Simulation summary

## GeSiO4 [Pc]
LDA results
minimum distance from Si to its nearest neighbors: 1.620 angstrom
distance from silicon to the furthest atom in its first coordination sphere: 1.626 angstrom

## Si3C2Ge [Cm]
r²SCAN results
minimum distance from Si to its nearest neighbors: 1.877 angstrom
distance from silicon to the furthest atom in its first coordination sphere: 1.983 angstrom

## Pt3CoGeSi3 [Pm]
r²SCAN results
minimum distance from Si to its nearest neighbors: 2.316 angstrom
distance from silicon to the furthest atom in its first coordination sphere: 2.745 angstrom

## CoPtNi2Si4 [Pm]
r²SCAN results
minimum distance from Si to its nearest neighbors: 2.219 angstrom
distance from silicon to the furthest atom in its first coordination sphere: 2.607 angstrom

## FeNiSi2 [P21]
PBE results
minimum distance from Si to its nearest neighbors: 2.286 angstrom
distance from silicon to the furthest atom in its first coordination sphere: 2.835 angstrom

## Ge3Si3N8 [Pm]
r²SCAN results
minimum distance from Si to its nearest neighbors: 1.730 angstrom
distance from silicon to the furthest atom in its first coordination sphere: 1.779 angstrom

## Y2HfSiO7 [Cm]
LDA results
minimum distance from Si to its nearest neighbors: 1.630 angstrom
distance from silicon to the furthest atom in its first coordination sphere: 1.668 angstrom

## PbSi2S [Cm]
rev-vdW-DF2 results
minimum distance from Si to its nearest neighbors: 2.183 angstrom
distance from silicon to the furthest atom in its first coordination sphere: 2.869 angstrom

## W2MoGeSi5 [Cm]
PBE results
minimum distance from Si to its nearest neighbors: 2.595 angstrom
distance from silicon to the furthest atom in its first coordination sphere: 2.711 angstrom

## FeCrSi2 [P21]
PBEsol results
minimum distance from Si to its nearest neighbors: 2.233 angstrom
distance from silicon to the furthest atom in its first coordination sphere: 2.870 angstrom

## TiTaGeSi3 [C2]
PBE results
minimum distance from Si to its nearest neighbors: 2.544 angstrom
distance from silicon to the furthest atom in its first coordination sphere: 3.293 angstrom

## SiGe [Iba2], +3.6% biaxial strain in the (001) plane
PBEsol results
remark: doubtful
minimum distance from Si to its nearest neighbors: 2.415 angstrom

## coesite (SiO2)
r²SCAN results
minimum distance from Si to its nearest neighbors: 1.599 angstrom
distance from silicon to the furthest atom in its first coordination sphere: 1.625 angstrom

## Pt2Ni2SiGe3 [Pm]
r²SCAN results
minimum distance from Si to its nearest neighbors: 2.321 angstrom
distance from silicon to the furthest atom in its first coordination sphere: 2.883 angstrom

## PbSi3C2Ge2 [Pm]
PBE results
minimum distance from Si to its nearest neighbors: 1.846 angstrom
distance from silicon to the furthest atom in its first coordination sphere: 3.211 angstrom

## Li6SiMoO8 [Pm]
PBE results
minimum distance from Si to its nearest neighbors: 1.653 angstrom
distance from silicon to the furthest atom in its first coordination sphere: 1.668 angstrom